Calculated properties

At the transition-state theory on r²SCAN+rVV10 level, TiBr4 adsorbed on methylated a-SiO2 representing SiOCH, with surface densities of 2.8 nm⁻² for Si-CH3 and 1.4 nm⁻² for OH (1.45 nm² periodic slab, gas held at 10 Pa) (remark: not checked against measurements; one patch of a glass that a learned potential made; the slab may have a lower form) shows a log10(θ) at adsorption-desorption equilibrium for the intact molecule, 250 °C, reactions ignored of -8.9.